At the r2SCAN + SOC level, holes in the valence band of AlAgTeS (Cc) shows a thermopower at 600 K for a doping level of 1e+18 cm⁻³ of 686 μV K⁻¹, a thermopower at 600 K for a doping level of 1e+19 cm⁻³ of 489 μV K⁻¹, a thermopower at 600 K for a doping level of 1e+20 cm⁻³ of 302 μV K⁻¹ and a thermopower at 600 K for a doping level of 1e+21 cm⁻³ of 142 μV K⁻¹.

According to r2SCAN, Al$_{4}$BaAs$_{2}$O$_{12}$ (I4/m) (at a temperature of 600 K) has a frequency at which the normalised accumulated lattice thermal conductivity for 100 nm crystallites reaches 50% of 131 cm-1 and a frequency at which the normalised accumulated lattice thermal conductivity for 100 nm crystallites reaches 90% of 368 cm-1.

According to r2SCAN, orthorhombic Ta$_{2}$ZnO$_{6}$ (remark: without LO-TO splitting) has a highest Γ-point phonon frequency of 890 cm-1.

At the r2SCAN level, CuAlHfS4 (Imma) (at 600 K) shows a cutoff frequency for 50% of the phonon heat transport of 38 cm-1 and a cutoff frequency for 90% of the phonon heat transport of 128 cm-1.